DFT (r2SCAN) run on monoclinic Co2Pt (C2/m), spin polarization neglected (remark: doubtful: it includes the strain energy of another functional's geometry) finished: total energy with respect to the ferromagnetically initialised solution = 590.7 meV per Co atom
vdW-DF-cx run on LaCoGe (P4/nmm), spins alternating (001) planes (remark: doubtful: it includes the strain energy of another functional's geometry) finished: total energy with respect to the ferromagnetically initialised solution = 1.45 meV per Co atom